Computed values

Within B2GP-PLYP-D3(BJ)//ωB97X-D3(BJ), the gas-phase dissociative electron attachment e⁻ + AcOEt → OAc⁻ + C2H5 (parent molecule: ethyl acetate) (remark: not checked against measurements) is found to have a thermochemical onset at 0 K of 0.51 eV.